Computed values

r²SCAN+rVV10 gives Br3Cs2FPb (space group No. 71) a computed least direct gap with spin-orbit coupling of 2.08 eV.
r²SCAN+rVV10 predicts that Y3ScTe6 (space group R-3) has a computed least direct gap with spin-orbit coupling of 1.39 eV.
r2SCAN predicts that Ba16Re6O37 (space group C2/m) has a computed least direct gap with spin-orbit coupling of 1.66 eV.
r²SCAN+rVV10 predicts that Ba3La2P6U (space group No. 12) has a computed least direct gap with spin-orbit coupling of 0.67 eV.
r²SCAN+rVV10 predicts that Ga2I4InK (space group No. 10) has a computed least direct gap with spin-orbit coupling of 1.51 eV.
r2SCAN predicts that CeN6Sr2Ta2 (space group No. 139) has a computed least direct gap with spin-orbit coupling of 1.29 eV.
r²SCAN+rVV10 predicts that Cu2Ge3Te4 (space group C2/m) has a computed least direct gap with spin-orbit coupling of 0.55 eV.
r²SCAN+rVV10 gives CsHfNaS3 (space group No. 63) a computed least direct gap with spin-orbit coupling of 2.38 eV.